Simulation summary

bare Cu(100) substrate, ordered monolayer of the phosphonic acid C4H11O3P (R-PO(OH)2 → RPO3H* + ½ H2, R = butyl) by rev-vdW-DF2 (remark: not checked against measurements; a small difference, which magnifies errors; at one density or more, a proton has passed between the heads, so the equation gives their average form) => grafting energy per additional molecule between grafting densities of 4.51 and 5.26 nm⁻² (negative = favourable) -1.8 eV
amorphous SiO₂ film surface with an areal OH density of 4.1/nm², inhibitor layer of dichlorodimethylsilane (bound by SiMe2Cl2 + H* → SiC2H6Cl* + HCl), slab cell with a surface area of 1.45 nm² by HSE06-D3(BJ)//r2SCAN+rVV10 (remark: r2SCAN+rVV10 missed its lab check on layers' densities and losses; one patch of a glass that a learned potential made; the slab has a lower form; this layer may not form) => reaction energy per added molecule from 0 to 0.7 per nm² -0.67 eV, reaction energy per added molecule from 0.7 to 1.4 per nm² -0.39 eV, reaction energy per added molecule from 1.4 to 2.1 per nm² -0.37 eV, reaction energy per added molecule from 2.1 to 2.8 per nm² -0.21 eV, reaction energy per added molecule from 2.8 to 3.4 per nm² 0.20 eV